Simulation summary

tetragonal ordered Hg0.2Cd0.8Te(120) surface in I-4, #82 | DFT (r2SCAN) | IP: 5.42 eV
rhombohedral Li3AlH6(11-20) surface in R-3, #148 | r2SCAN+rVV10 | IP: 4.77 eV
tetragonal Bi2PdO4(001) surface in P4/ncc, #130 | DFT (r2SCAN) | IP: 4.58 eV
orthorhombic NbI2Cl2(011) surface in Immm, #71 | r2SCAN+rVV10 | IP: 6.34 eV
orthorhombic SrSbO2Cl(130) surface in Cmcm, #63 | r2SCAN+rVV10 | IP: 5.22 eV
monoclinic HfTeSe4(100) surface in P2/m, #10 | r2SCAN+rVV10 | IP: 5.76 eV
tetragonal CsCuCdS2(116) surface in I-4m2, #119 | DFT (r2SCAN) | IP: 4.23 eV
rhombohedral ZnAl2O4(11-20) surface in R-3, #148 | DFT (r2SCAN) | IP: 6.24 eV
orthorhombic Ca2CdSb2(100) surface in Pnma, #62 | r2SCAN+rVV10 | IP: 3.28 eV
HgTeSe2 in C2/m, (100) surface | r2SCAN+rVV10 | IP: 5.28 eV
orthorhombic ZrSnTe4(010) surface in Cmc2_1, #36 | r2SCAN+rVV10 | IP: 4.72 eV
orthorhombic Tl2Cu2SnTe4(110) surface in Fmm2, #42 | r2SCAN+rVV10 | IP: 5.10 eV
NaAgGa2O4 in P-3m1, (01-12) surface | DFT (r2SCAN) | IP: 5.00 eV
monoclinic SrBiO3(100) surface | r2SCAN+rVV10 | IP: 3.99 eV
Tl3TaS4 in I-43m, (110) surface | DFT (r2SCAN) | IP: 5.67 eV
BaSbO2Br in Cmcm, (130) surface | r2SCAN+rVV10 | IP: 5.00 eV
tetragonal Ra4OF6(201) surface in P4_2/nmc, #137 | DFT (r2SCAN) | IP: 3.90 eV
orthorhombic K2TiTeS2(111) surface in Cmcm, #63 | r2SCAN+rVV10 | IP: 4.48 eV
monoclinic LaMoO4(22-1) surface in P2_1/c, #14 | DFT (r2SCAN) | IP: 4.10 eV
orthorhombic SrSn3Se4(110) surface in Cmmm, #65 | DFT (r2SCAN) | IP: 4.25 eV
orthorhombic Au2SiO3(110) surface in Cmcm, #63 | DFT (r2SCAN) | IP: 5.92 eV
monoclinic Ca2Si2Sb3P(101) surface in C2, #5 | DFT (r2SCAN) | IP: 4.86 eV
Cd2Si2AsP3 in C2, (101) surface | r2SCAN+rVV10 | IP: 5.52 eV
ordered inverse spinel Zn2SnO4(100) surface in P4_122, #91 | DFT (r2SCAN) | IP: 6.37 eV; vs expt.: Zn2SnO4 (Fd-3m): ionisation energy = 7.94 eV
triclinic CsSb2S4(10-1) surface in P-1, #2 | DFT (r2SCAN) | IP: 4.36 eV
chalcopyrite CuGaS2 in I-42d, (110) surface | DFT (r2SCAN) | IP: 5.49 eV
MgHg4Te5 in I-4, (100) surface | r2SCAN+rVV10 | IP: 5.19 eV
tetragonal CsCd4As3(001) surface in P4/mmm, #123 | DFT (r2SCAN) | IP: 2.03 eV
rhombohedral Cs4ZnP2(0001) surface in R-3m, #166 | r2SCAN+U | IP: 1.91 eV
tetragonal TlAsO4(001) surface in I4_1/a, #88 | r2SCAN+rVV10 | IP: 8.25 eV
Sr3GeO in Pnma, (100) surface | DFT (r2SCAN) | IP: 1.88 eV
orthorhombic ZnSiAsP(102) surface in I2_12_12_1, #24 | DFT (r2SCAN) | IP: 5.44 eV